Computed values

Stillinger-Weber (force field) run on Cd4SSe2Te (space group P3m1), -1.5% biaxial strain in the (0001) plane finished: volume per atom = 28 Å3/atom